## YNb [R-3m]
PET-OMAD-S (machine-learned potential) results
formation energy: 0.5 eV/atom

## B19 MoIr [Pmma]
PET-OMAD-S (machine-learned potential) results
formation energy: -0.3 eV/atom

## monoclinic InSb₃STe₂Se₃ [Cm]
PBE+D3(BJ) results
formation energy: -0.2 eV/atom

## Ir3NiSi4 [Pm]
revPBE results
formation energy: -0.6 eV/atom

## hexagonal Ni₄GeSi [P-6]
MACE-MPA-0 (machine-learned potential) results
formation energy: -0.4 eV/atom

## trigonal TaGeSi [P3₂12]
r²SCAN results
formation energy: -0.3 eV/atom

## trigonal Cu₂ScAlO₄ [P-3m1]
r²SCAN results
remark: doubtful: it includes the strain energy of another functional's geometry
formation energy: -2.4 eV/atom

## CdSnSbBi [Pmm2]
rev-vdW-DF2 results
formation energy: 0.0 eV/atom